Calculated properties

clean ruthenium (0001) surface, reaction HfCp(NMe2)3 → C11H22HfN3* + H* (by C-H scission; HfCp(NMe2)3 = (cyclopentadienyl)tris(dimethylamido)hafnium) at a full inhibitor layer of hexafluoroacetylacetone (enol) (bound by Hhfac → C5HO2F6* + ½ H2; 2.5 per nm²), 1.57 nm² surface unit cell / r2SCAN+rVV10 (remark: not checked against measurements; a product has no bond to the surface, and might desorb; the inhibitors move aside, over an unknown barrier) / reaction energy before product desorption, relative to the separated reactants -1.17 eV